Calculated properties

Calculations on polar orthorhombic HfO2 (space group 29) with cation-site Er at 6.25% and compensating O vacancies on 1.56% of the O sublattice (cell and ions relaxed to zero stress, single Hf30Er2O63 SQS cell) with r2SCAN+rVV10 yield an average effective coordination number of Er of 6.4, a mean bond distance of Er to its bonded neighbours of 2.245 angstrom, an average effective coordination number of Hf of 6.7, a mean bond distance of Hf to its bonded neighbours of 2.129 angstrom, an average effective coordination number of O of 3.4 and a mean bond distance of O to its bonded neighbours of 2.133 angstrom. Calculations on CH2C(O)CHN(CH2)CH2O* → CH2NCHC(CH2)O* + HCHO* on Cu(111) with r2SCAN+rVV10//rev-vdW-DF2 (remark: the same calculation in rev-vdW-DF2 missed its lab check) yield an Ea from the adsorbed reactant of 1.06 eV.